DFT results

rhombohedral Cd2 S1 Se1(11-20) surface (R-3m, No. 166), 7.9 Å film
functional: DFT-PBE
IP: 5.19 eV

rhombohedral S1 Sb2 Te2 (R3m, No. 160), sheet, 2 layers
functional: PBE+D3
remark: doubtful
IP: 4.24 eV

monoclinic InSe (C2/m), sheet, 2 layers
functional: r2SCAN+rVV10
IP: 5.66 eV

zincblende SiGe(110) surface, 21.8 Å film, hydrogen-capped
functional: optB86b-vdW
IP: 4.58 eV